Simulation summary

Task: estimate the DFT (r2SCAN) result for the (011) surface of CaMg2Rh (space group Pnma) (ending in CaMg over Rh).
Answer: surface energy σ 0.81 J/m²

Q: What does DFT (r2SCAN) give for the (101) facet of MgIr4ZnGa2 (space group P4/mmm, No. 123) (top layer a half layer of MgZn, then 2 Ir)?
A: The surface energy σ is 2.38 J/m².

Q: What does DFT (r2SCAN) give for the (10-10) facet of Sc4SbS3 (space group P63/mmc, No. 194) (top layer Sc2SbS2, then Sc4S2)?
A: The surface energy σ is 1.10 J/m².

Q: What does DFT (r2SCAN) give for the (101) surface of Y4CON2 (space group I4/mmm) (ending in half a plane of YO over YN)?
A: The surface energy σ is 1.61 J/m².

Task: estimate the DFT (r2SCAN) result for the (111) facet of Fe2RhPt (space group P4/mmm, No. 123) (top layer Fe2RhPt, then Fe2RhPt).
Answer: surface energy σ 2.15 J/m²

Q: What does r²SCAN+rVV10 give for the (010) facet of Ba2SnS4 (space group P21/c, No. 14) (top layer S, then S)?
A: The surface energy σ is 0.45 J/m².

Task: estimate the DFT (r2SCAN) result for the (010) facet of Sc3Co2Si4 (space group C2/m, No. 12) (top layer Sc3Co2Si4, then Sc3Co2Si4).
Answer: surface energy σ 1.99 J/m²

Task: estimate the DFT (r2SCAN) result for the (100) facet of Ca4As2S (space group I-42d, No. 122) (top layer a half layer of S, then 2 Ca).
Answer: surface energy σ 0.72 J/m²